O8WZr3 (space group P-4m2) by GGA-PBEsol (remark: doubtful) => formation energy from the elements -2.97 eV/atom
ordered In0.8Ga0.2Sb (space group Cm) by GGA-PBE => formation energy from the elements -0.12 eV/atom
NbO5Ta (space group Pmc21) by r²SCAN => formation energy from the elements -2.88 eV/atom
GaSeTeTl (space group Ima2) by r²SCAN => formation energy from the elements -0.56 eV/atom